Calculated properties

[r2SCAN] GaTi3Zr3Sb2 (P-62m, No. 189), neutral antimony self-interstitial (Sb_i), supercell of 27 atoms: density of states N(E) averaged over approximately EF ± 0.4 eV = 0.642 states/eV per atom